formula & space group & method & atomic volume [Å^3/atom] \\
\hline
Pb3Ga5 & C222 & r2SCAN meta-GGA & 23.9 \\
tetragonal ordered Mg$_{0.5}$Zn$_{0.5}$S$_{0.5}$Se$_{0.5}$ & P4/mmm & DFT-LDA & 17.5 \\